DFT results

Hg1 N2 V12 Zn3 (I4mm) | r2SCAN | E_f: -0.33 eV atom⁻¹
Mg1 N1 Sc2 (P6_3/mmc) | r2SCAN+D3(BJ)-ATM (remark: doubtful: it includes the strain energy of another functional's geometry) | E_f: -1.10 eV atom⁻¹
Bi1 La7 N2 Sb2 (I4/mmm) | PBEsol | E_f: -1.12 eV atom⁻¹
Pt2 S3 Se3 Ta1 (Cm) | SCAN+rVV10 (remark: doubtful: it includes the strain energy of another functional's geometry) | E_f: -0.61 eV atom⁻¹
Al1 Ga2 Nb4 O16 Sc1 (P1) | r2SCAN | E_f: -2.93 eV atom⁻¹
Hf2 Se10 V1 Zr2 (C2/m) | r2SCAN+D3(BJ) | E_f: -1.39 eV atom⁻¹
Bi1 Sb1 Ti2 Zr2 (I4mm) | PET-MAD-S 1.6 (machine-learned potential) | E_f: -0.53 eV atom⁻¹
Ag1 Al3 Au2 Sc3 (P31c) | rMS-RPBEl (remark: doubtful: it includes the strain energy of another functional's geometry) | E_f: -0.72 eV atom⁻¹